Simulation summary

With r2SCAN, we obtain for LiNbPd₆ (P6₃/mmc) a net spin moment of 0.00 μ_B/atom. Calculations on hexagonal Lu(OH)₃ with r2SCAN yield a net spin moment of 0.00 μ_B/atom. Calculations on BaTiSi3O9 (P-6c2) with r2SCAN+rVV10 yield a net spin moment of 0.00 μ_B/atom. With r2SCAN+rVV10, we obtain for BaCaBe₄As₄ (P3̄m1) a net spin moment of 0.00 μ_B/atom. With r2SCAN, we obtain for TbAl3(BO3)4 (R32) (remark: 4f moments left out) a net spin moment of 0.00 μ_B/atom. Calculations on Na2Si4O9 (P-1) with r2SCAN+rVV10 yield a net spin moment of 0.00 μ_B/atom. With PBEsol, we obtain for ScTa₂C₃ (P3̄m1) a net spin moment of 0.00 μ_B/atom. With r2SCAN, we obtain for monoclinic Rb₂KLuF₆ a net spin moment of 0.00 μ_B/atom.